Task: estimate the TPSS result for VWS3Se (P3m1, No. 156).
Answer: magnetic moment 0.14 μB per atom

Task: estimate the PBEsol result for PdNiAg2 (Pmmm) (+1.6% biaxial strain in the (010) plane).
Answer: magnetic moment 0.11 μB per atom

Task: estimate the r²SCAN result for Ni9Cd3O16 (C2).
Answer: magnetic moment 0.36 μB per atom

Task: estimate the PBE result for RhCo (R-3m, No. 166) (remark: not the ground state).
Answer: magnetic moment 0.95 μB per atom

Q: What does PBE+U give for BaFePO5 (C2, No. 5)?
A: The magnetic moment is 0.21 μB per atom.

Task: estimate the PBE+U result for La2MnIrO6 double perovskite.
Answer: magnetic moment 0.40 μB per atom

Q: What does LDA give for Fe5NiO8 (R-3m, No. 166) (biaxially strained by -0.5% in the (0001) plane) (remark: not the ground state; doubtful: the cells may be in different spin or electronic states, so their differences needn't come from the stated change)?
A: The magnetic moment is 1.32 μB per atom.

Task: estimate the PBEsol result for Zn3Mn (Pm-3m, No. 221) (remark: not the ground state).
Answer: magnetic moment 0.57 μB per atom

Q: What does PBEsol give for Nd2Li3Ag (R-3m, No. 166)?
A: The magnetic moment is 1.45 μB per atom.

Q: What does RPBE give for Li2MnV3O8 (R3m)?
A: The magnetic moment is 0.57 μB per atom.

Task: estimate the r²SCAN result for Pt4GeV (P-6m2, No. 187) (biaxially strained by +2.4% in the (0001) plane).
Answer: magnetic moment 0.31 μB per atom

Task: estimate the PBE result for FeMoAs2 (Pmn21, No. 31) (under biaxial strain of -4.5% in the (100) plane, other dimensions fixed).
Answer: magnetic moment 0.49 μB per atom